formula; space group; functional; resistivity rise at 300 K [% per K]; resistivity at 77 K [μΩ cm]; resistivity of 8nm wire along best of three axes at 300 K [μΩ cm]; current weighted mean free path at 300 K [nm]; Drude lifetime at 300 K [fs]; electronic thermal conductivity by Wiedemann Franz at 300 K [W/(m K)]
Hf3AlN; Cmcm, orthorhombic; PBEsol + spin-orbit coupling; 0.38; 4.5; 20; 5.5; 12; 25
Ni2GeSi; P2_1/m, monoclinic; r²SCAN; 0.38; 1.4; 19; 13; 17; 70
Ti4GaN2; Cmcm, orthorhombic; r²SCAN; 0.43; 2.9; 26; 5.4; 15; 21
MoN; P63/mmc; r²SCAN; 0.41; 2.2; 19; 4.5; 5.6; 39
SrAuIn2Ge; I4mm, tetragonal; r²SCAN; 0.34; 3.8; 31; 14; 14; 41
MgPdBi; F-43m; PBEsol + spin-orbit coupling; 0.35; 2.6; 25; 12; 14; 55
ScPt5Si; P4/mmm, tetragonal; PBEsol + spin-orbit coupling; 0.36; 2.5; 26; 15; 22; 52
Ti3Ni4Zn; R-3m, rhombohedral; r²SCAN; 0.35; 20; 110; 1.4; 4.6; 7.2
rock-salt SnAs; Fm-3m; PBEsol + spin-orbit coupling; 0.35; 1.4; 14; 12; 8.1; 95
CaAuAl; Pnma, orthorhombic; PBEsol + spin-orbit coupling; 0.36; 4.2; 33; 8.8; 15; 29
Hf2GaN; P6_3/mmc, hexagonal; r²SCAN; 0.38; 3.6; 36; 7.7; 11; 33
Mg2AgAu4Zn; P4/mmm; PBEsol + spin-orbit coupling; 0.34; 1.6; 18; 14; 11; 100
Zr3Ni4Ge4; Immm, orthorhombic; r²SCAN; 0.37; 6.5; 60; 16; 33; 16
LaNi2Al3; Cmcm, orthorhombic; r²SCAN; 0.37; 3.4; 33; 9.3; 19; 32
L12 Pt3In; Pm-3m; PBEsol + spin-orbit coupling; 0.35; 6.2; 44; 4.3; 11; 24
ScZr2; Cmcm, orthorhombic; r²SCAN; 0.36; 8.4; 71; 3.9; 9.7; 14